Calculated properties

Formula & Space group & Case & Functional & Result \\
\hline
ordered Cd0.25Hg0.75Te & I-42m, #121 & (100) in-plane biaxial strain of -1% & Stillinger-Weber (force field) & volume per atom 33.5 Å^3/atom \\
ordered Ga0.5In0.5P0.625As0.375 & Pmm2, #25 & - & sX-LDA & theoretical bandgap 0.87 eV \\